DFT results

formula & case & method & remark & uncorrected E$_{form}$ of the added N (reference N$_2$, 0 K) [eV] \\
\hline
wurtzite Al$_{0.67}$Sc$_{0.33}$N(0001) film sandwiched between Ti-terminated TiN(111) electrodes under short-circuit conditions & 8 cation planes thick, ordered alloy with zigzag chains of the rarer cation, rock-salt TiN strained to fit the film, abrupt single-domain model, polarized from bottom to top, with one added N atom in the layer of cation plane 3 from the bottom, one per 55 Å², neutral cell & PBEsol on r²SCAN+rVV10 geometries & not checked against measurements; the electrode is strained by up to 5.6% & 1.97 \\